DFT results

- cubic NaBaP (sodium barium phosphide) (F-43m, No. 216): HSE06+BSE median energy of optical transitions 3.623 eV
- tetragonal ordered Zn0.5Cd0.5S0.75Se0.25 (P4/mmm, No. 123): MACE-MPA-0 (machine-learned potential) E_f -0.4 eV per atom